We ran GGA-PBE on Sn2PdAu in P-3m1 and found that its density of states within about 0.2 eV of the Fermi energy is 0.364 states/eV per atom and its average Fermi velocity is 9.341 10⁵ m/s.

We ran GGA-PBE on the (100) surface of VS2 in P42/mnm (11.3 Å film) and found that its density of states within about 0.2 eV of the Fermi energy is 0.805 states/eV per atom.

When B2 AuLu in Pm-3m is calculated with GGA-PBE, the density of states within about 0.2 eV of the Fermi energy is 0.493 states/eV per atom and the average Fermi velocity is 7.050 10⁵ m/s.

When the (10-10) surface of TiNbC2 in R-3m (5.4 Å film) is calculated with GGA-PBE, the density of states within about 0.2 eV of the Fermi energy is 0.629 states/eV per atom.

When a two-dimensional structure of SnSTe in P3m1 (thickness of 3 layers) is calculated with PBEsol+D3(BJ)+SOC, the density of states within about 0.2 eV of the Fermi energy is 0.328 states/eV per atom.

We ran GGA-PBEsol on the (0001) surface plane of ilmenite (FeTiO3) (film thickness 9.2 Å) and found that its density of states within about 0.2 eV of the Fermi energy is 0.445 states/eV per atom, its spin polarization near EF is -100 % and its highest spin moment of any atom is 3.319 μB.

When S(001) in Cmmm (film thickness 15.5 Å) is calculated with GGA-PBE, the density of states within about 0.2 eV of the Fermi energy is 0.526 states/eV per atom.

When IrRu(11-20) in P-6m2 (film thickness 5.4 Å) is calculated with GGA-PBEsol, the density of states within about 0.2 eV of the Fermi energy is 1.591 states/eV per atom.

When NiMoSi(110) in F-43m (film thickness 7.9 Å) is calculated with GGA-PBE, the density of states within about 0.2 eV of the Fermi energy is 1.078 states/eV per atom, the spin polarization near EF is 32.27 % and the highest spin moment of any atom is 0.748 μB.

We ran GGA-PBEsol on Pb3Sr2 in P4/mbm and found that its density of states within about 0.2 eV of the Fermi energy is 0.582 states/eV per atom.

When the (100) surface of TiNbO4 in I-4m2 (5.9 Å film) is calculated with GGA-PBEsol, the density of states within about 0.2 eV of the Fermi energy is 0.377 states/eV per atom, the spin polarization near EF is 7.91 % and the highest spin moment of any atom is 0.062 μB.

We ran GGA-PBEsol on TiGeSi(001) in C2/c (film thickness 8.6 Å) and found that its density of states within about 0.2 eV of the Fermi energy is 0.809 states/eV per atom.